{"formula": "Mg3HgO4", "sg": "Pmn21", "xc": "r2SCAN", "Bader partial charge averaged over Mg sites [e]": 1.74, "Bader partial charge averaged over Hg sites [e]": 0.85, "Bader partial charge averaged over O sites [e]": -1.51}
{"formula": "Ta4MoS10", "sg": "Cm", "xc": "r2SCAN+rVV10", "elastic stiffness C44 [GPa]": 22.7, "elastic stiffness C55 [GPa]": 45.0, "elastic stiffness C66 [GPa]": 66.0, "elastic stiffness C15 [GPa]": 56.7, "elastic stiffness C25 [GPa]": 19.8, "elastic stiffness C35 [GPa]": 10.3}
{"formula": "orthorhombic Ni6GaAl5", "sg": "Cmmm", "xc": "r2SCAN", "shortest Ni–Al bond length [Å]": 2.47, "shortest Ni–Ga bond length [Å]": 2.48}
{"formula": "orthorhombic Cs2SrBr4", "sg": "Cmce", "xc": "r2SCAN+rVV10", "Bader partial charge averaged over Cs sites [e]": 0.86, "Bader partial charge averaged over Sr sites [e]": 1.57, "Bader partial charge averaged over Br sites [e]": -0.82}
{"formula": "tetragonal HfNiPd6", "sg": "P4/mmm", "xc": "r2SCAN", "formation energy per atom [eV atom⁻¹]": -0.4}
{"formula": "Sc2PtIn", "sg": "P4/mmm", "xc": "r2SCAN", "atomic volume [Å³/atom]": 20}
{"formula": "orthorhombic Ca2Rh3Ga5", "sg": "Ibam", "xc": "r2SCAN", "N_3d(EF) of Ca in states/(eV·Ca atom)": 0.37, "N_4d(EF) of Rh in states/(eV·Rh atom)": 0.53, "N_4s(EF) of Ga in states/(eV·Ga atom)": 0.049, "N_4p(EF) of Ga in states/(eV·Ga atom)": 0.50}
{"formula": "MgGa2Sn2", "sg": "P4/mbm", "xc": "r2SCAN", "Bader volume averaged over Mg sites [Å^3]": 8.3, "Bader volume averaged over Ga sites [Å^3]": 22.8, "Bader volume averaged over Sn sites [Å^3]": 29.2}
{"formula": "tetragonal YCo4Ga8", "sg": "I4/mmm", "xc": "r2SCAN", "n(Y 4d) per atom summed over filled states": 2.3, "barycentre of the filled part of the Y 4d band referenced to the Fermi energy [eV]": -2.97, "n(Co 3d) per atom summed over filled states": 7.9, "barycentre of the filled part of the Co 3d band referenced to the Fermi energy [eV]": -2.06, "n(Ga 4s) per atom summed over filled states": 1.0, "barycentre of the filled part of the Ga 4s band referenced to the Fermi energy [eV]": -7.11}
{"formula": "tetragonal Ca5Sn2Sb", "sg": "I4/mcm", "xc": "r2SCAN", "convex hull distance ΔE_hull [meV/atom]": 10, "cohesive energy [eV atom⁻¹]": 3.33, "mass density [g/cc]": 3.72, "E_form (SOC) [eV atom⁻¹]": -0.896}
{"formula": "trigonal WMoTeSe2S", "sg": "P3m1", "xc": "r2SCAN+rVV10", "real permittivity ε′ at 633 nm": 19, "optical dielectric constant (imaginary part, 633 nm)": 7.3}
{"formula": "monoclinic Fe3O4", "sg": "P2/m", "xc": "HSE06", "calculated energy gap [eV]": 0.9}
{"formula": "V3AlC", "sg": "Pnma", "xc": "r2SCAN", "n(V 3d) per atom summed over filled states": 3.9, "barycentre of the filled part of the V 3d band referenced to the Fermi energy [eV]": -2.10, "n(Al 3p) per atom summed over filled states": 2.5, "barycentre of the filled part of the Al 3p band referenced to the Fermi energy [eV]": -3.36, "n(C 2p) per atom summed over filled states": 3.3, "barycentre of the filled part of the C 2p band referenced to the Fermi energy [eV]": -4.62}
{"formula": "monoclinic Ba3Ga2Sn4", "sg": "C2/m", "xc": "r2SCAN", "N_5d(EF) of Ba in states/(eV·Ba atom)": 0.11, "N_4s(EF) of Ga in states/(eV·Ga atom)": 0.025, "N_4p(EF) of Ga in states/(eV·Ga atom)": 0.037, "N_5s(EF) of Sn in states/(eV·Sn atom)": 0.009, "N_5p(EF) of Sn in states/(eV·Sn atom)": 0.15}
{"formula": "orthorhombic Cs3NbSe4", "sg": "Pnma", "xc": "HSE06", "calculated energy gap [eV]": 3.0}
{"formula": "monoclinic CrU2S6", "sg": "P2_1/c", "xc": "r2SCAN", "bare plasma frequency ωpl [eV]": 0.82, "root-mean-square Fermi velocity [×10⁵ m/s]": 1.21, "ρ·λ [×10⁻¹⁶ Ω m²]": 101, "lowest Drude plasma frequency [eV]": 0.43, "plasma frequency along the direction where it is highest [eV]": 1.06, "ρ × λ (best axis) [×10⁻¹⁶ Ω m²]": 58.1}